Relaxed structures from a DFT study of Li on Ga's site next to S on N's site in GaN (P63mc)

They can include metastable forms and reference structures, such as a clean host or a free molecule. Learned potentials proposed many of the starting structures, and made any amorphous part.

A periodic cell (Ga149LiN149S, charge +1, net moment 2 μB), relaxed in DD-r2SCAN (18.4% exact exchange):
300
Lattice="15.8551 0 0 -7.9275 13.7309 0 0 0 15.4707" pbc="T T T"
Ga 3.229 1.869 0.022
Ga 12.624 1.869 0.022
Ga 7.927 10.049 0.004
Ga -4.751 10.052 -0.001
Ga 4.75 10.052 -0.001
Ga -6.333 12.745 0.032
Ga 6.332 12.745 0.032
Ga -3.163 12.812 0.002
Ga 3.161 12.812 0.002
S -0.001 1.783 1.646
N 6.357 1.835 1.941
N 9.497 1.835 1.941
N -1.611 4.614 1.937
N 1.609 4.614 1.937
N 4.758 4.577 1.943
N 7.927 4.579 1.942
N 11.096 4.577 1.943
N -3.184 7.332 1.94
N -0.001 7.328 1.939
N 3.183 7.332 1.94
N 6.344 7.32 1.943
N 9.51 7.32 1.943
N -4.752 10.048 1.943
N 4.751 10.048 1.943
N -1.587 10.068 1.942
N 1.585 10.068 1.942
N 7.927 10.061 1.948
N -3.166 12.811 1.948
N -0.001 12.816 1.943
N 3.165 12.811 1.948
N 3.223 1.83 1.956
N 12.631 1.83 1.956
N -6.315 12.754 1.962
N 6.313 12.754 1.962
Ga 1.765 0.802 2.639
Ga 14.089 0.802 2.639
Ga 4.805 0.908 2.589
Ga 7.927 0.913 2.582
Ga 11.049 0.908 2.589
Ga 3.175 3.673 2.585
Ga 6.345 3.665 2.578
Ga 9.509 3.665 2.578
Ga 12.679 3.673 2.585
Ga -0.001 3.849 2.605
Ga -1.601 6.441 2.573
Ga 1.6 6.441 2.573
Ga 4.759 6.409 2.577
Ga 7.927 6.406 2.579
Ga 11.094 6.409 2.577
Ga -3.166 9.149 2.581
Ga 3.165 9.149 2.581
Ga 6.34 9.143 2.582
Ga 9.514 9.143 2.582
Ga -0.001 9.156 2.574
Ga -4.722 11.854 2.594
Ga -1.578 11.893 2.58
Ga 1.576 11.893 2.58
Ga 4.72 11.854 2.594
Ga 7.927 11.876 2.605
N 1.602 0.901 4.54
N 4.762 0.912 4.529
N 7.927 0.913 4.524
N 11.091 0.912 4.529
N 14.252 0.901 4.54
N -0.001 3.667 4.519
N 3.171 3.659 4.526
N 6.342 3.66 4.522
N 9.512 3.66 4.522
N 12.683 3.659 4.526
N -1.587 6.41 4.519
N 1.586 6.41 4.519
N 4.756 6.407 4.521
N 7.927 6.407 4.523
N 11.098 6.407 4.521
N -3.17 9.153 4.524
N -0.001 9.155 4.519
N 3.168 9.153 4.524
N 6.34 9.152 4.525
N 9.514 9.152 4.525
N -4.751 11.893 4.533
N -1.584 11.898 4.523
N 1.583 11.898 4.523
N 4.75 11.893 4.533
N 7.927 11.897 4.539
Ga -0.001 1.827 5.138
Ga 3.188 1.836 5.175
Ga 6.348 1.833 5.163
Ga 9.506 1.833 5.163
Ga 12.666 1.836 5.175
Ga -1.595 4.585 5.164
Ga 1.594 4.585 5.164
Ga 4.761 4.58 5.156
Ga 7.927 4.577 5.157
Ga 11.093 4.58 5.156
Ga -3.174 7.323 5.158
Ga -0.001 7.326 5.153
Ga 3.172 7.323 5.158
Ga 6.342 7.32 5.158
Ga 9.512 7.32 5.158
Ga -4.754 10.059 5.165
Ga -1.584 10.067 5.158
Ga 1.583 10.067 5.158
Ga 4.753 10.059 5.165
Ga 7.927 10.057 5.164
Ga -6.337 12.794 5.181
Ga -3.164 12.811 5.165
Ga -0.001 12.814 5.16
Ga 3.163 12.811 5.165
Ga 6.336 12.794 5.181
N -0.001 1.829 7.086
N 3.172 1.83 7.11
N 6.343 1.832 7.104
N 9.511 1.832 7.104
N 12.682 1.83 7.11
N -1.586 4.578 7.101
N 1.585 4.578 7.101
N 4.758 4.578 7.098
N 7.927 4.577 7.1
N 11.095 4.578 7.098
N -3.173 7.323 7.099
N -0.001 7.325 7.095
N 3.172 7.323 7.099
N 6.342 7.323 7.101
N 9.512 7.323 7.101
N -4.758 10.067 7.106
N -1.586 10.069 7.101
N 1.585 10.069 7.101
N 4.756 10.067 7.106
N 7.927 10.066 7.105
N -6.342 12.813 7.116
N -3.17 12.814 7.105
N -0.001 12.816 7.103
N 3.169 12.814 7.105
N 6.34 12.813 7.116
Ga 1.584 0.917 7.737
Ga 4.762 0.913 7.737
Ga 7.927 0.915 7.738
Ga 11.092 0.913 7.737
Ga 14.27 0.917 7.737
Ga -0.001 3.662 7.73
Ga 3.175 3.667 7.731
Ga 6.343 3.664 7.736
Ga 9.511 3.664 7.736
Ga 12.678 3.667 7.731
Ga -1.586 6.414 7.73
Ga 1.584 6.414 7.73
Ga 4.757 6.409 7.735
Ga 7.927 6.407 7.735
Ga 11.097 6.409 7.735
Ga -3.17 9.153 7.736
Ga -0.001 9.154 7.735
Ga 3.168 9.153 7.736
Ga 6.341 9.15 7.739
Ga 9.513 9.15 7.739
Ga -4.751 11.895 7.739
Ga -1.584 11.898 7.738
Ga 1.582 11.898 7.738
Ga 4.749 11.895 7.739
Ga 7.927 11.892 7.739
N 1.582 0.92 9.689
N 4.76 0.915 9.679
N 7.927 0.916 9.681
N 11.094 0.915 9.679
N 14.271 0.92 9.689
N -0.001 3.665 9.677
N 3.176 3.666 9.67
N 6.342 3.663 9.679
N 9.512 3.663 9.679
N 12.678 3.666 9.67
N -1.586 6.416 9.669
N 1.585 6.416 9.669
N 4.756 6.41 9.678
N 7.927 6.409 9.679
N 11.097 6.41 9.678
N -3.171 9.156 9.678
N -0.001 9.156 9.677
N 3.17 9.156 9.678
N 6.342 9.154 9.682
N 9.512 9.154 9.682
N -4.754 11.9 9.681
N -1.586 11.901 9.681
N 1.584 11.901 9.681
N 4.753 11.9 9.681
N 7.927 11.896 9.681
Ga -0.001 1.845 10.312
Ga 3.182 1.84 10.295
Ga 6.345 1.834 10.312
Ga 9.509 1.834 10.312
Ga 12.672 1.84 10.295
Ga -1.595 4.588 10.295
Ga 1.593 4.588 10.295
Ga 4.759 4.581 10.312
Ga 7.927 4.579 10.313
Ga 11.094 4.581 10.312
Ga -3.172 7.326 10.31
Ga -0.001 7.326 10.31
Ga 3.171 7.326 10.31
Ga 6.342 7.323 10.313
Ga 9.512 7.323 10.313
Ga -4.756 10.066 10.312
Ga -1.585 10.07 10.312
Ga 1.584 10.07 10.312
Ga 4.755 10.066 10.312
Ga 7.927 10.064 10.316
Ga -6.341 12.807 10.298
Ga -3.168 12.815 10.313
Ga -0.001 12.816 10.313
Ga 3.167 12.815 10.313
Ga 6.34 12.807 10.298
N 3.184 1.84 12.244
N 12.67 1.84 12.244
N -1.608 4.596 12.226
N 1.607 4.596 12.226
N -6.343 12.806 12.249
N 6.341 12.806 12.249
N -0.001 1.849 12.295
N 6.344 1.835 12.257
N 9.51 1.835 12.257
N 4.759 4.58 12.257
N 7.927 4.579 12.257
N 11.095 4.58 12.257
N -3.177 7.33 12.252
N -0.001 7.326 12.253
N 3.176 7.33 12.252
N 6.343 7.325 12.257
N 9.511 7.325 12.257
N -4.759 10.07 12.257
N -1.586 10.072 12.256
N 1.585 10.072 12.256
N 4.757 10.07 12.257
N 7.927 10.071 12.262
N -3.172 12.818 12.259
N -0.001 12.817 12.258
N 3.17 12.818 12.259
Ga 1.605 0.912 12.798
Ga 14.249 0.912 12.798
Ga 4.766 0.917 12.886
Ga 7.927 0.916 12.887
Ga 11.088 0.917 12.886
Ga -0.001 3.748 12.874
Ga 3.171 3.674 12.886
Ga 6.343 3.666 12.89
Ga 9.511 3.666 12.89
Ga 12.683 3.674 12.886
Ga -1.592 6.42 12.89
Ga 1.59 6.42 12.89
Ga 4.757 6.412 12.888
Ga 7.927 6.409 12.889
Ga 11.097 6.412 12.888
Ga -3.17 9.156 12.887
Ga -0.001 9.155 12.889
Ga 3.169 9.156 12.887
Ga 6.34 9.152 12.89
Ga 9.513 9.152 12.89
Ga -4.75 11.894 12.887
Ga -1.584 11.9 12.89
Ga 1.582 11.9 12.89
Ga 4.748 11.894 12.887
Ga 7.927 11.895 12.891
N 1.788 0.793 14.76
N 14.066 0.793 14.76
N 4.771 0.913 14.834
N 7.927 0.913 14.831
N 11.082 0.913 14.834
Li -0.001 1.92 14.83
N 3.171 3.669 14.836
N 6.341 3.665 14.836
N 9.512 3.665 14.836
N 12.683 3.669 14.836
N -0.001 3.796 14.753
N -1.602 6.436 14.831
N 1.6 6.436 14.831
N 4.759 6.413 14.833
N 7.927 6.409 14.834
N 11.095 6.413 14.833
N -3.171 9.16 14.831
N -0.001 9.161 14.833
N 3.17 9.16 14.831
N 6.341 9.153 14.837
N 9.513 9.153 14.837
N -4.745 11.888 14.835
N -1.585 11.901 14.835
N 1.583 11.901 14.835
N 4.744 11.888 14.835
N 7.927 11.895 14.845
Ga -1.56 4.587 15.444
Ga 1.559 4.587 15.444
Ga 6.356 1.838 15.468
Ga 9.498 1.838 15.468
Ga 4.758 4.588 15.468
Ga 7.927 4.581 15.469
Ga 11.096 4.588 15.468
Ga -3.176 7.331 15.465
Ga -0.001 7.325 15.458
Ga 3.175 7.331 15.465
Ga 6.343 7.32 15.469
Ga 9.511 7.32 15.469
Ga -1.584 10.069 15.467
Ga 1.583 10.069 15.467
Ga -0.001 12.815 15.469

A periodic cell (Ga149LiN149S, net moment 1 μB), relaxed in DD-r2SCAN (18.4% exact exchange):
300
Lattice="15.8551 0 0 -7.9275 13.7309 0 0 0 15.4707" pbc="T T T"
Ga 12.632 1.87 0.025
Ga 11.096 4.588 -0.001
Ga 7.935 10.063 -0.001
Ga 3.166 12.814 0.001
Ga 6.349 12.753 0.025
S -0.038 1.81 1.726
N 3.215 1.828 1.939
N 6.355 1.837 1.94
N 9.491 1.836 1.942
N -1.619 4.625 1.944
N 1.604 4.618 1.939
N 4.755 4.577 1.942
N 7.924 4.58 1.943
N 11.092 4.58 1.947
N -3.188 7.336 1.942
N -0.002 7.331 1.941
N 3.182 7.333 1.94
N 6.342 7.321 1.943
N 9.507 7.321 1.943
N -4.755 10.049 1.942
N 4.75 10.049 1.942
N -1.587 10.069 1.942
N 1.585 10.069 1.943
N 7.925 10.063 1.947
N -6.318 12.764 1.944
N -3.167 12.811 1.941
N -0.001 12.816 1.943
N 3.163 12.812 1.949
N 12.618 1.833 1.961
N 6.31 12.759 1.961
Ga 1.755 0.809 2.623
Ga 4.79 0.913 2.571
Ga 7.92 0.914 2.579
Ga 11.042 0.91 2.59
Ga 3.169 3.662 2.57
Ga 6.34 3.664 2.574
Ga 9.505 3.666 2.578
Ga 12.676 3.675 2.588
Ga -0.009 3.864 2.623
Ga -1.606 6.447 2.574
Ga 1.599 6.44 2.571
Ga 4.757 6.406 2.574
Ga 7.925 6.407 2.578
Ga 11.092 6.411 2.577
Ga 3.165 9.15 2.579
Ga 6.341 9.146 2.578
Ga 9.512 9.148 2.577
Ga -3.171 9.155 2.579
Ga -0.003 9.158 2.574
Ga -4.734 11.864 2.574
Ga -1.584 11.897 2.574
Ga 1.575 11.895 2.579
Ga 4.723 11.856 2.59
Ga 7.935 11.888 2.588
Ga 14.072 0.803 2.656
N 1.598 0.903 4.537
N 4.76 0.913 4.52
N 7.925 0.913 4.524
N 11.086 0.912 4.532
N -0.005 3.68 4.537
N 3.168 3.661 4.52
N 6.341 3.661 4.52
N 9.509 3.661 4.523
N 12.68 3.661 4.531
N -1.59 6.414 4.523
N 1.585 6.413 4.52
N 4.755 6.408 4.52
N 7.925 6.407 4.523
N 11.096 6.409 4.523
N -3.171 9.155 4.524
N -0.002 9.156 4.52
N 3.167 9.154 4.524
N 6.339 9.152 4.523
N 9.512 9.152 4.523
N -4.754 11.894 4.523
N -1.585 11.899 4.52
N 1.581 11.899 4.524
N 4.747 11.892 4.532
N 7.924 11.898 4.531
N 14.239 0.899 4.557
Ga -0.004 1.829 5.132
Ga 3.184 1.836 5.165
Ga 6.342 1.832 5.157
Ga 9.502 1.833 5.164
Ga 12.66 1.838 5.182
Ga -1.6 4.59 5.171
Ga 1.595 4.587 5.165
Ga 4.757 4.578 5.151
Ga 7.924 4.578 5.157
Ga 11.09 4.581 5.158
Ga -3.176 7.327 5.159
Ga -0.002 7.327 5.154
Ga 3.171 7.324 5.157
Ga 6.34 7.321 5.157
Ga 9.51 7.322 5.158
Ga -4.757 10.065 5.159
Ga -1.586 10.07 5.157
Ga 1.582 10.068 5.158
Ga 4.752 10.06 5.164
Ga 7.926 10.062 5.158
Ga -6.339 12.798 5.171
Ga -3.169 12.813 5.154
Ga -0.004 12.814 5.158
Ga 3.162 12.811 5.165
Ga 6.335 12.793 5.182
N -0.003 1.83 7.081
N 3.173 1.831 7.102
N 6.342 1.832 7.099
N 9.51 1.832 7.105
N 12.678 1.832 7.115
N -1.59 4.58 7.107
N 1.586 4.58 7.102
N 4.758 4.578 7.095
N 7.926 4.577 7.1
N 11.094 4.579 7.1
N -3.174 7.324 7.101
N -0.001 7.325 7.097
N 3.171 7.324 7.099
N 6.341 7.323 7.1
N 9.511 7.323 7.101
N -4.758 10.067 7.101
N -1.587 10.07 7.1
N 1.584 10.069 7.102
N 4.755 10.067 7.105
N 7.926 10.066 7.1
N -6.343 12.812 7.107
N -3.171 12.814 7.097
N -0.001 12.816 7.102
N 3.168 12.815 7.106
N 6.339 12.811 7.115
Ga 1.583 0.917 7.73
Ga 4.759 0.913 7.733
Ga 7.924 0.915 7.738
Ga 11.091 0.913 7.742
Ga 14.271 0.917 7.736
Ga -0.001 3.66 7.73
Ga 3.174 3.664 7.731
Ga 6.34 3.662 7.735
Ga 9.509 3.664 7.738
Ga 12.677 3.667 7.738
Ga -1.587 6.414 7.735
Ga 1.584 6.413 7.733
Ga 4.756 6.407 7.734
Ga 7.926 6.408 7.736
Ga 11.096 6.409 7.737
Ga -3.172 9.155 7.736
Ga -0.002 9.155 7.736
Ga 3.168 9.153 7.738
Ga 6.341 9.151 7.738
Ga 9.512 9.152 7.737
Ga -4.752 11.897 7.735
Ga -1.587 11.9 7.736
Ga 1.581 11.899 7.739
Ga 4.75 11.896 7.742
Ga 7.928 11.893 7.738
N 1.586 0.916 9.672
N 4.761 0.913 9.672
N 7.928 0.916 9.68
N 11.095 0.914 9.682
N 14.273 0.918 9.683
N 0 3.663 9.672
N 3.176 3.665 9.666
N 6.342 3.662 9.677
N 9.512 3.663 9.681
N 12.678 3.665 9.675
N -1.586 6.414 9.673
N 1.585 6.415 9.672
N 4.756 6.409 9.677
N 7.927 6.408 9.679
N 11.097 6.409 9.679
N -3.171 9.155 9.678
N 0 9.155 9.679
N 3.17 9.155 9.68
N 6.342 9.154 9.681
N 9.512 9.154 9.679
N -4.752 11.898 9.673
N -1.585 11.9 9.679
N 1.585 11.901 9.682
N 4.753 11.899 9.682
N 7.927 11.895 9.675
Ga 0.01 1.837 10.318
Ga 3.178 1.835 10.3
Ga 6.341 1.832 10.313
Ga 9.51 1.833 10.315
Ga 12.679 1.837 10.301
Ga -1.589 4.583 10.302
Ga 1.592 4.582 10.3
Ga 4.756 4.578 10.314
Ga 7.925 4.578 10.314
Ga 11.096 4.58 10.316
Ga -3.171 7.325 10.313
Ga 0 7.324 10.314
Ga 3.171 7.323 10.313
Ga 6.341 7.322 10.314
Ga 9.512 7.324 10.314
Ga -4.756 10.07 10.313
Ga -1.586 10.07 10.314
Ga 1.584 10.069 10.314
Ga 4.756 10.067 10.315
Ga 7.928 10.067 10.316
Ga -6.34 12.811 10.302
Ga -3.171 12.816 10.314
Ga -0.002 12.816 10.314
Ga 3.169 12.815 10.317
Ga 6.344 12.81 10.301
N 3.191 1.841 12.228
N 12.678 1.837 12.247
N -1.602 4.59 12.232
N 1.603 4.591 12.228
N -6.34 12.796 12.232
N 6.344 12.808 12.247
N 0.014 1.84 12.271
N 6.347 1.833 12.254
N 9.514 1.833 12.258
N 4.76 4.58 12.256
N 7.928 4.578 12.257
N 11.096 4.578 12.26
N -3.174 7.327 12.254
N 0 7.324 12.256
N 3.175 7.328 12.254
N 6.342 7.324 12.257
N 9.511 7.323 12.257
N -4.756 10.066 12.254
N -1.585 10.071 12.256
N 1.586 10.071 12.258
N 4.758 10.07 12.258
N 7.927 10.068 12.26
N -3.171 12.817 12.256
N 0.001 12.816 12.258
N 3.172 12.817 12.261
Ga 14.277 0.921 12.811
Ga 1.629 0.895 12.884
Ga 4.759 0.919 12.893
Ga 7.927 0.916 12.889
Ga 11.097 0.918 12.888
Ga 0.003 3.711 12.884
Ga 3.169 3.661 12.887
Ga 6.341 3.663 12.891
Ga 9.512 3.665 12.892
Ga 12.688 3.67 12.889
Ga -1.588 6.411 12.894
Ga 1.589 6.409 12.893
Ga 4.756 6.408 12.891
Ga 7.927 6.408 12.89
Ga 11.098 6.411 12.89
Ga -3.171 9.155 12.89
Ga -0.001 9.154 12.891
Ga 3.171 9.154 12.889
Ga 6.343 9.153 12.892
Ga 9.515 9.154 12.89
Ga -4.756 11.898 12.894
Ga -1.587 11.901 12.891
Ga 1.584 11.9 12.892
Ga 4.757 11.899 12.888
Ga 7.936 11.901 12.889
N 1.696 0.843 14.761
N 14.06 0.795 14.757
N 4.784 0.917 14.834
N 7.932 0.915 14.833
N 11.085 0.915 14.837
N 3.17 3.662 14.833
N 6.344 3.665 14.835
N 9.512 3.665 14.838
N 12.68 3.671 14.84
N -0.008 3.795 14.761
N -1.603 6.435 14.834
N 1.6 6.433 14.834
N 4.759 6.409 14.835
N 7.927 6.408 14.835
N 11.094 6.412 14.835
N 9.514 9.149 14.835
N -3.17 9.156 14.832
N 0.001 9.159 14.835
N 3.172 9.16 14.833
N 6.344 9.153 14.838
N -4.742 11.873 14.834
N -1.581 11.899 14.835
N 1.586 11.901 14.837
N 4.749 11.891 14.837
N 7.933 11.894 14.84
Li 0.124 1.903 14.959
Ga 3.154 1.812 15.441
Ga -1.559 4.585 15.448
Ga 1.56 4.573 15.441
Ga -6.323 12.836 15.448
Ga 6.347 1.834 15.464
Ga 9.499 1.837 15.468
Ga 4.748 4.573 15.464
Ga 7.924 4.58 15.468
Ga -3.176 7.332 15.466
Ga 0 7.322 15.458
Ga 3.175 7.327 15.464
Ga 6.342 7.32 15.468
Ga 9.51 7.322 15.468
Ga -4.752 10.062 15.466
Ga -1.587 10.07 15.465
Ga 1.584 10.069 15.466
Ga 4.754 10.056 15.468
Ga -3.173 12.817 15.458
Ga -0.002 12.816 15.466

A periodic cell (Ga149LiN149S, charge -1), relaxed in DD-r2SCAN (18.4% exact exchange):
300
Lattice="15.8551 0 0 -7.9275 13.7309 0 0 0 15.4707" pbc="T T T"
Ga 0 1.824 0.001
Ga 3.168 1.831 0.001
Ga 9.51 1.836 0.001
Ga 12.684 1.83 0.002
Ga -1.609 4.544 0.003
Ga 1.598 4.544 0.004
Ga 4.758 4.575 -0.001
Ga 11.092 4.576 0.001
Ga 3.168 7.324 0.008
Ga 6.344 7.322 -0.001
Ga 4.791 10.075 0.004
Ga 7.926 10.072 0.001
Ga 6.348 12.819 0.001
Ga 3.187 12.851 0.003
Ga -0.011 7.121 0.078
Ga 1.755 10.179 0.078
Li -1.926 10.265 0.138
N -0.001 1.829 1.947
N 3.167 1.833 1.947
N 6.341 1.833 1.942
N 9.516 1.834 1.948
N 12.685 1.83 1.947
N -1.589 4.568 1.949
N 1.588 4.571 1.95
N 4.755 4.577 1.945
N 7.926 4.577 1.945
N 11.097 4.573 1.948
N -3.173 7.315 1.949
N 6.341 7.324 1.945
N 9.51 7.323 1.942
N -4.767 10.069 1.944
N 4.763 10.07 1.95
N 7.923 10.071 1.947
N -6.346 12.817 1.945
N -3.177 12.825 1.944
N 0.005 12.821 1.949
N 3.177 12.822 1.949
N 6.343 12.817 1.947
N 0.005 7.289 1.987
N 3.171 7.323 1.952
N 1.617 10.082 1.987
N -1.598 10.076 2.073
Ga 1.587 0.912 2.578
Ga 4.757 0.91 2.573
Ga 7.925 0.913 2.571
Ga 11.098 0.92 2.582
Ga 14.27 0.915 2.58
Ga -0.002 3.659 2.581
Ga 3.174 3.656 2.582
Ga 6.343 3.659 2.575
Ga 9.512 3.662 2.579
Ga 12.679 3.66 2.582
Ga -1.605 6.402 2.596
Ga 1.596 6.397 2.604
Ga 4.76 6.405 2.578
Ga 7.93 6.408 2.575
Ga 11.1 6.411 2.571
Ga 3.185 9.15 2.604
Ga -3.157 9.165 2.571
Ga -0.032 9.172 2.558
Ga 6.348 9.154 2.582
Ga 9.517 9.156 2.573
Ga -4.75 11.896 2.567
Ga -1.588 11.882 2.571
Ga 1.58 11.919 2.596
Ga 4.758 11.903 2.581
Ga 7.93 11.9 2.578
N 1.584 0.916 4.524
N 4.754 0.922 4.521
N 7.929 0.923 4.521
N 11.099 0.918 4.526
N 14.269 0.916 4.526
N 0 3.659 4.525
N 3.172 3.661 4.526
N 6.341 3.663 4.522
N 9.511 3.662 4.525
N 12.682 3.659 4.526
N -1.59 6.402 4.537
N 1.593 6.4 4.541
N 4.759 6.406 4.524
N 7.925 6.407 4.522
N 11.092 6.402 4.521
N -3.19 9.143 4.541
N 0.017 9.144 4.53
N 3.181 9.151 4.541
N 6.342 9.153 4.526
N 9.506 9.152 4.521
N -4.76 11.902 4.519
N -1.586 11.922 4.541
N 1.588 11.906 4.537
N 4.758 11.901 4.525
N 7.926 11.901 4.524
Ga -4.761 10.069 5.15
Ga -1.588 10.07 5.115
Ga -3.173 12.819 5.15
Ga 0 1.829 5.158
Ga 3.171 1.829 5.156
Ga 6.341 1.831 5.153
Ga 9.51 1.833 5.156
Ga 12.683 1.831 5.159
Ga -1.587 4.573 5.159
Ga 1.586 4.57 5.162
Ga 4.758 4.576 5.158
Ga 7.926 4.577 5.156
Ga 11.095 4.578 5.156
Ga -3.181 7.323 5.155
Ga 0 7.325 5.155
Ga 3.177 7.32 5.164
Ga 6.344 7.322 5.158
Ga 9.512 7.324 5.153
Ga 1.584 10.068 5.155
Ga 4.763 10.072 5.162
Ga 7.929 10.069 5.156
Ga -6.34 12.814 5.152
Ga -0.005 12.823 5.155
Ga 3.173 12.818 5.159
Ga 6.344 12.816 5.158
N -0.001 1.83 7.102
N 3.169 1.832 7.101
N 6.341 1.833 7.099
N 9.513 1.833 7.101
N 12.684 1.831 7.103
N -1.587 4.57 7.101
N 1.585 4.571 7.104
N 4.756 4.577 7.103
N 7.926 4.578 7.102
N 11.096 4.576 7.101
N -3.177 7.316 7.098
N 0 7.318 7.103
N 3.175 7.32 7.104
N 6.342 7.323 7.103
N 9.51 7.322 7.099
N -4.767 10.073 7.095
N -1.588 10.07 7.082
N 1.59 10.071 7.103
N 4.761 10.072 7.104
N 7.925 10.07 7.101
N -6.346 12.818 7.098
N -3.18 12.822 7.095
N 0.003 12.824 7.098
N 3.176 12.82 7.101
N 6.342 12.817 7.102
Ga 1.585 0.914 7.734
Ga 4.755 0.916 7.733
Ga 7.926 0.918 7.735
Ga 11.097 0.918 7.736
Ga 14.269 0.915 7.736
Ga -0.002 3.659 7.737
Ga 3.172 3.659 7.737
Ga 6.342 3.66 7.736
Ga 9.512 3.662 7.736
Ga 12.681 3.661 7.736
Ga -1.593 6.404 7.722
Ga 1.588 6.404 7.726
Ga 4.759 6.406 7.739
Ga 7.928 6.408 7.736
Ga 11.095 6.408 7.735
Ga -3.176 9.155 7.709
Ga -0.006 9.157 7.718
Ga 3.175 9.153 7.726
Ga 6.344 9.154 7.737
Ga 9.512 9.154 7.733
Ga -4.759 11.901 7.729
Ga -1.589 11.904 7.709
Ga 1.585 11.908 7.722
Ga 4.758 11.902 7.737
Ga 7.928 11.901 7.734
N -3.186 9.149 9.648
N -1.59 11.915 9.648
N 1.584 0.916 9.678
N 4.755 0.921 9.674
N 7.926 0.919 9.677
N 11.097 0.918 9.679
N 14.269 0.916 9.68
N -0.001 3.661 9.68
N 3.171 3.661 9.681
N 6.341 3.662 9.681
N 9.511 3.662 9.68
N 12.681 3.661 9.679
N -1.595 6.399 9.662
N 1.594 6.401 9.668
N 4.757 6.407 9.684
N 7.926 6.408 9.681
N 11.094 6.407 9.677
N 3.181 9.15 9.668
N -0.003 9.155 9.671
N 6.342 9.153 9.681
N 9.507 9.152 9.674
N -4.761 11.902 9.669
N 1.588 11.913 9.662
N 4.756 11.901 9.68
N 7.926 11.901 9.678
Ga 0 1.829 10.315
Ga 3.171 1.829 10.314
Ga 6.34 1.829 10.317
Ga 9.509 1.831 10.316
Ga 12.683 1.831 10.313
Ga -1.59 4.575 10.312
Ga 1.586 4.573 10.313
Ga 4.757 4.576 10.316
Ga 7.927 4.577 10.316
Ga 11.096 4.58 10.316
Ga -3.174 7.328 10.308
Ga -0.005 7.303 10.266
Ga 3.17 7.323 10.312
Ga 6.343 7.323 10.316
Ga 9.513 7.325 10.317
Ga -4.76 10.071 10.308
Ga -1.617 10.087 10.265
Ga 1.6 10.083 10.266
Ga 4.76 10.071 10.313
Ga 7.929 10.07 10.314
Ga -6.34 12.814 10.314
Ga -3.174 12.817 10.308
Ga -0.006 12.815 10.308
Ga 3.17 12.819 10.312
Ga 6.343 12.816 10.315
N -3.167 7.321 12.243
N -0.002 7.296 12.207
N -4.767 10.076 12.238
N -1.622 10.09 12.186
N 1.607 10.085 12.207
N -3.182 12.821 12.238
N 0.004 12.813 12.243
N -0.001 1.83 12.258
N 3.168 1.832 12.255
N 6.341 1.83 12.259
N 9.511 1.832 12.257
N 12.684 1.83 12.256
N -1.587 4.572 12.255
N 1.584 4.575 12.258
N 4.755 4.578 12.26
N 7.926 4.578 12.259
N 11.096 4.578 12.257
N 3.166 7.326 12.261
N 6.34 7.323 12.26
N 9.513 7.324 12.259
N 4.757 10.071 12.258
N 7.924 10.071 12.255
N -6.347 12.818 12.255
N 3.175 12.819 12.255
N 6.341 12.816 12.258
Ga -0.018 9.164 12.64
Ga 1.586 0.913 12.893
Ga 4.754 0.908 12.896
Ga 7.925 0.906 12.9
Ga 11.096 0.919 12.89
Ga 14.269 0.916 12.892
Ga -0.003 3.66 12.893
Ga 3.171 3.658 12.891
Ga 6.342 3.658 12.895
Ga 9.512 3.662 12.895
Ga 12.679 3.661 12.89
Ga -1.594 6.407 12.886
Ga 1.579 6.407 12.888
Ga 4.755 6.408 12.896
Ga 7.931 6.409 12.895
Ga 11.105 6.415 12.9
Ga -3.178 9.161 12.926
Ga 3.168 9.16 12.888
Ga 6.345 9.155 12.891
Ga 9.518 9.159 12.896
Ga -4.753 11.898 12.891
Ga -1.596 11.902 12.926
Ga 1.581 11.908 12.886
Ga 4.756 11.903 12.893
Ga 7.929 11.9 12.893
N 1.581 0.917 14.837
N 4.738 0.947 14.834
N 7.941 0.933 14.839
N 11.105 0.933 14.833
N 14.268 0.916 14.837
N 12.671 3.647 14.833
N -0.003 3.654 14.84
N 3.176 3.658 14.834
N 6.341 3.665 14.837
N 9.51 3.663 14.837
N -1.61 6.357 14.833
N 1.602 6.37 14.837
N 4.752 6.41 14.84
N 7.924 6.406 14.837
N 11.09 6.387 14.839
N -3.287 9.107 14.801
N 3.212 9.158 14.837
N 6.347 9.151 14.834
N 9.476 9.154 14.834
N -4.767 11.906 14.833
N 1.617 11.946 14.833
N 4.762 11.906 14.84
N 7.923 11.903 14.837
N -1.604 12.023 14.801
S -0.121 9.223 14.865
Ga 6.341 1.824 15.462
Ga 7.927 4.577 15.469
Ga 9.518 7.326 15.462
Ga -3.179 7.361 15.464
Ga -4.761 10.055 15.456
Ga -6.337 12.812 15.468
Ga -3.161 12.826 15.456
Ga -0.037 12.803 15.464
